MnFe2Al in R-3m, +2% biaxial strain in the (11-20) plane by revPBE -> net spin moment 0.00 Bohr magnetons per atom; vs lab value: unstrained MnFe2Al (L2_1, Fm-3m): saturation moment per atom = 0.395 μB